Calculated properties

DFT (r2SCAN) gives the (11-1) surface of Ti3ON (C2/m) a workfunction of 3.45 eV.
DFT (r2SCAN) predicts that the (201) surface of Fe2Co5Al (Pbam) has a workfunction of 4.73 eV.
DFT (r2SCAN) gives the (210) surface of Fe3AuN (Pm-3m) a workfunction of 4.25 eV.
r2SCAN+rVV10 gives a (201)-oriented monoclinic CsGaP surface (#12) a workfunction of 1.96 eV.
DFT (r2SCAN) gives a (001)-oriented tetragonal YFe2Si2 surface (#139) a workfunction of 2.49 eV.
DFT (r2SCAN) predicts that a (11-2)-oriented triclinic Ni7PdSi8 surface (#2) (no spin) has a workfunction of 5.08 eV.
DFT (r2SCAN) predicts that a (011)-oriented orthorhombic CaIr2B2 surface (#70) has a workfunction of 3.29 eV.
DFT (r2SCAN) gives the (100) surface of Mo2BeB (Amm2) a workfunction of 3.62 eV.
DFT (r2SCAN) gives the (0001) surface of NaCu2Ga (R-3m) a workfunction of 1.95 eV.
DFT (r2SCAN) gives a (11-22)-oriented hexagonal LaPt4Zn6 surface (#187) a workfunction of 4.06 eV.
DFT (r2SCAN) predicts that a (01-18)-oriented rhombohedral Zr5Pb2C3 surface (#166) has a workfunction of 3.32 eV.
DFT (r2SCAN) predicts that the (10-10) surface of Sc3ZnGa2 (P-3m1) has a workfunction of 3.60 eV.